Calculated properties

crystal  symmetry  case  theory  result
NiSi2  Fm-3m  diffusion of interstitial vanadium  DFT-r2SCAN  Bader charge of V in the lowest-energy configuration 0.78 e; magnetic moment of V in the lowest-energy state 0 Bohr magnetons; relaxation volume in the lowest-energy state 7.8 Å^3; d_min(V-Si) in the lowest-energy configuration 2.43 angstrom; d_min(V-Ni) in the lowest-energy configuration 2.76 angstrom
MoC  P-6m2  V migration by the interstitial mechanism  DFT-r2SCAN  Bader charge of V in the lowest-energy configuration 0.70 e; magnetic moment of V in the lowest-energy state 0 Bohr magnetons; relaxation volume in the lowest-energy state 14.3 Å^3; d_min(V-C) in the lowest-energy configuration 2.17 angstrom; d_min(V-Mo) in the lowest-energy configuration 2.25 angstrom